Computed values

compound  symmetry  system  functional  remark  result
Al3 La2 Pd4 Zn1  C222  thallium atom occupying an aluminum lattice site (4-fold site), 1 in every 9 substituted  r2SCAN+SOC  -  density of states within about 0.4 eV of the Fermi level 0.627 states/eV per atom
Ti3CrCN3  R3m  -  vdW-DF-cx  -  density of states within about 0.4 eV of the Fermi level 0.385 states/eV per atom; spin polarisation near the Fermi level 2.95 %; largest spin moment on one atom 2.178 μB
La1 Pd1  Pnma  -  r²SCAN  -  density of states within about 0.4 eV of the Fermi level 0.726 states/eV per atom
Ca2Pd4InSb3  P-4m2  neutral In-on-Sb antisite (4-fold site), 30-atom cell  r²SCAN  -  density of states within about 0.4 eV of the Fermi level 0.460 states/eV per atom
Co6Hf2ZrSi6  C2/m  -  SG4  -  density of states within about 0.4 eV of the Fermi level 0.568 states/eV per atom
Ni7 Pt1 Sn8  P-3m1  -  BEEF-vdW  -  density of states within about 0.4 eV of the Fermi level 0.462 states/eV per atom
AlB2-type niobium diboride  -  -  BLYP  -  density of states within about 0.4 eV of the Fermi level 0.337 states/eV per atom
Al8 La3 Sr1  Cm  neutral lanthanum self-interstitial, supercell size: 36 atoms  r2SCAN+SOC  -  density of states within about 0.4 eV of the Fermi level 0.493 states/eV per atom
Magnéli phase Ti8O15  -  fluorine atom occupying an oxygen lattice site (site 14 of 15), 1 in every 30 substituted  HSE  doubtful: the cell isn't fully relaxed  density of states within about 0.4 eV of the Fermi level 0.006 states/eV per atom; net spin moment of the cell 5 μB; largest spin moment on one atom 0.705 μB
EuGe2-type barium disilicide  -  scandium atom occupying a barium lattice site, Sc doping level: 25%  r²SCAN  -  density of states within about 0.4 eV of the Fermi level 0.292 states/eV per atom
Ni4AgAl5  P4/mmm  neutral Ni-on-Ag antisite, 40-atom cell  GGA-PBEsol  -  density of states within about 0.4 eV of the Fermi level 0.378 states/eV per atom
BaPd2Al  R-3m  neutral Pd-on-Al antisite, 52-atom cell  r²SCAN  -  density of states within about 0.4 eV of the Fermi level 0.427 states/eV per atom
Au6 La1  C2/c  -  GGA-PBEsol  -  density of states within about 0.4 eV of the Fermi level 0.385 states/eV per atom; shear modulus (Hill average) 24.39 GPa; Young's modulus (Hill average) 68.98 GPa; Poisson's ratio (Hill average) 0.414; longitudinal speed of sound in a polycrystal 3.213 km/s; transverse speed of sound in a polycrystal 1.229 km/s
Nb1 Ni1 Sn1  F-43m  neutral niobium vacancy, supercell size: 24 atoms  r²SCAN  -  density of states within about 0.4 eV of the Fermi level 0.690 states/eV per atom
Au2AgAlTe4  I-42m  neutral Ag vacancy, 32-atom cell  GGA-PBEsol  -  density of states within about 0.4 eV of the Fermi level 0.562 states/eV per atom
epsilon-dititanium nitride  -  -  r2SCAN+SOC  -  density of states within about 0.4 eV of the Fermi level 0.467 states/eV per atom